Computed values

a shorted capacitor of tetragonal (P4mm) PbTiO3 (001) between Ir(001) electrodes, 16 cation planes thick, ending in TiO2 below and PbO above, fcc Ir strained to fit the film, abrupt single-domain model by r2SCAN+rVV10 (remark: not checked against measurements) → min. principal electrode strain for lattice matching to the film (tensile > 0) 0.8 %, highest eigenvalue of the in-plane strain tensor of the electrode matched to the film (tension positive) 0.8 %
w-ZnO(0001) capacitor (Ni(111) electrodes, shorted, V = 0), 8 cation planes thick, fcc Ni strained to fit the film, abrupt single-domain model by r2SCAN+rVV10 (remark: not checked against measurements) → min. principal electrode strain for lattice matching to the film (tensile > 0) -0.5 %, highest eigenvalue of the in-plane strain tensor of the electrode matched to the film (tension positive) -0.5 %
short-circuited capacitor of tetragonal P4mm KNbO₃(001) with Ir-terminated IrAl(001) electrodes, 16 cation planes thick, ending in NbO2 below and KO above, CsCl-type IrAl strained to fit the film, abrupt single-domain model by r2SCAN+rVV10 (remark: not checked against measurements) → min. principal electrode strain for lattice matching to the film (tensile > 0) -6.1 %, highest eigenvalue of the in-plane strain tensor of the electrode matched to the film (tension positive) -6.1 %